Computed values

compound  space group  method  result
intermetallic CaY4Pt5  #123  r²SCAN  Y 4d PDOS per atom integrated over occupied states 2.1; Y 4d-band center vs. E_F (occupied states) -3.14 eV; Pt 5d PDOS per atom integrated over occupied states 9.1; Pt 5d-band center vs. E_F (occupied states) -3.38 eV
C16H11N2OP  #2  r²SCAN+rVV10  splitting of the top two valence bands 0.00 eV
intermetallic Y4CoIr  #15  r²SCAN  N(E_F) including spin-orbit coupling 0.59 per eV per atom; cohesion energy calculated with SO coupling 4.93 eV atom⁻¹
potassium rhodium fluoride (KRhF6)  #166  r²SCAN  ΔH_f -2.06 eV atom⁻¹